[r2SCAN+rVV10] Sn2Ge2STe2Se [Pm]: density = 5.646 g/cm³, mean distance to the nearest neighbour = 2.652 Å, lattice constant a = 4.714 Å, lattice constant b = 4.062 Å, lattice constant c = 11.50 Å, β of the conventional cell = 90.76 °
[HSE] RbAgCl2 [P4/nmm]: density = 3.542 g/cm³, mean distance to the nearest neighbour = 2.756 Å, lattice constant a = 5.035 Å, lattice constant c = 9.773 Å, mean distance from the Ag site to its 5 nearest neighbours = 2.671 Å
[r2SCAN+rVV10] Ti3S4Se2 [Cm]: density = 3.916 g/cm³, mean distance to the nearest neighbour = 2.437 Å, lattice constant a = 13.20 Å, lattice constant b = 3.452 Å, lattice constant c = 8.394 Å, β of the conventional cell = 107.6 °
[r²SCAN] TaRhAl [Imma]: density = 11.38 g/cm³, mean distance to the nearest neighbour = 2.628 Å, lattice constant a = 5.056 Å, lattice constant b = 5.207 Å, lattice constant c = 6.892 Å, mean distance from the Rh site to its 6 nearest neighbours = 2.536 Å
[rVV10] LiSe8 [C2/m]: density = 4.465 g/cm³, mean distance to the nearest neighbour = 2.283 Å, lattice constant a = 11.27 Å, lattice constant b = 8.301 Å, lattice constant c = 5.567 Å, β of the conventional cell = 114.2 °
[r²SCAN] ScAl3GeO8 [Cm]: density = 3.907 g/cm³, mean distance to the nearest neighbour = 1.810 Å, lattice constant a = 12.11 Å, lattice constant b = 2.979 Å, lattice constant c = 9.327 Å, β of the conventional cell = 124.4 °
[r²SCAN] Cs3RbCu2P2 [Pm]: density = 4.342 g/cm³, mean distance to the nearest neighbour = 2.892 Å, lattice constant a = 6.317 Å, lattice constant b = 6.244 Å, lattice constant c = 7.005 Å, β of the conventional cell = 111.3 °
[r2SCAN+rVV10] ZnSnO3 [C2/m]: density = 6.308 g/cm³, mean distance to the nearest neighbour = 1.975 Å, lattice constant a = 10.82 Å, lattice constant b = 3.200 Å, lattice constant c = 7.389 Å, β of the conventional cell = 107.1 °